Simulation summary

Si–Al–Ca–O–N glass (31.2 at.% Si, 3.9 at.% Al, 3.5 at.% Ca, 41.2 at.% O and 20.3 at.% N); r2SCAN+rVV10 (remark: a learned potential made the glass); ρ: 2.722 g/cc; Young's modulus E: 129 GPa; cation coordination number (mean): 4.21; average nearest-neighbor bond length: 1.794 Å; energy of formation from the elements: -2.33 eV/atom
Ta–Si–Ti–O glass (21.4 at.% Ta, 6.2 at.% Si, 2.1 at.% Ti and 70.2 at.% O); r2SCAN (remark: a learned potential made the glass); ε(0): 13.9
amorphous Al67Mg33 oxide; r2SCAN+rVV10 (remark: a learned potential made the glass); ρ: 3.027 g/cc; Young's modulus E: 140 GPa; cation coordination number (mean): 4.57; average nearest-neighbor bond length: 1.878 Å; energy of formation from the elements: -3.14 eV/atom
InGeTe glass (atomic ratio In:Ge:Te = 19:38:43); r2SCAN with HSE06's shift (remark: a learned potential made the glass); refractive index (1550 nm): 4.794
In–Si–Zn–O glass (20.3 at.% In, 11.7 at.% Si, 7 at.% Zn and 60.9 at.% O); r2SCAN+rVV10 (remark: a learned potential made the glass); ρ: 5.237 g/cc; Young's modulus E: 90.9 GPa; cation coordination number (mean): 4.85; average nearest-neighbor bond length: 1.995 Å; energy of formation from the elements: -2.15 eV/atom
GeSeS glass (atomic ratio Ge:Se:S = 30:55:15); r2SCAN with HSE06's shift (remark: a learned potential made the glass; this method failed a lab check: Tauc gap, between like materials); theoretical optical band gap Eg from the Tauc plot: 1.60 eV
GeSeS glass (atomic ratio Ge:Se:S = 7:73:20); r2SCAN (remark: a learned potential made the glass); ε(0): 8.21
Hf–Al–Sc–O glass (21.1 at.% Hf, 8.6 at.% Al, 6.1 at.% Sc and 64.2 at.% O); r2SCAN (remark: a learned potential made the glass); ε(0): 16.6